UAc₂RbS₆ (space group R3, No. 146)
functional: r²SCAN+rVV10
ΔH_f: -2.01 eV/atom

Ca2SiO4 (space group C2/c)
functional: r²SCAN shifted to the HSE06 gap
direct absorption onset at α = 1 μm⁻¹: 6.74 eV
computed absorption edge offset above E_g: 0.40 eV
direct absorption onset at α = 10 μm⁻¹: 7.48 eV
α at 589 nm (direct transitions only): 0.00 per μm
photovoltaic efficiency limit of a 0.5 μm film from direct optical transitions: 0.0 %

C₇H₁₀F₆O₃ (space group P2₁, No. 4)
functional: DFT-HSE06
computed E_g: 7.91 eV

AgIrY₄ (space group F4̄3m, No. 216)
functional: DFT-r2SCAN
elastic constant C11: 101 GPa
elastic constant C12: 45.9 GPa
elastic constant C44: 23.0 GPa

Sn₂Mg₃CuS₈ (space group Imm2, No. 44)
functional: DFT-r2SCAN
cell volume per atom: 20.8 Å³/atom

GaK₄CsO₄ (space group Pbca, No. 61)
functional: r²SCAN shifted to the HSE06 gap
real part of the refractive index for E ∥ a at 589 nm: 1.74
n_b(589 nm): 1.73
n (E ∥ c, λ = 589 nm): 1.74

C4H12AlN (space group P21/c)
functional: r²SCAN+rVV10
B_0: 8 GPa

TiBa₄As₄ (space group P4̄3n, No. 218)
functional: r²SCAN+rVV10
electron band mass: 1.60 m_e